Computed values

Task: estimate the r2SCAN result for AgAuP3 (silver gold phosphide) (C2/m).
Answer: shortest P–P bond length 2.19 angstrom, shortest Au–P distance 2.34 angstrom and shortest Ag–P distance 2.41 angstrom

Q: What does r2SCAN give for Y3TaO7 (yttrium tantalum oxide) (P-1)?
A: The shortest Ta–O distance is 1.96 angstrom and the shortest Y–O distance is 2.18 angstrom.

Task: estimate the r2SCAN result for Ba3CaSn2O6 (barium calcium tin oxide) (P-3m1).
Answer: shortest Sn–O distance 2.03 angstrom, shortest Ca–O distance 2.30 angstrom and shortest Ba–O distance 2.82 angstrom

Task: estimate the r2SCAN result for Al3Sn(BO3)4 (R32).
Answer: shortest B–O distance 1.37 angstrom, shortest Al–O distance 1.87 angstrom and shortest Sn–O distance 2.32 angstrom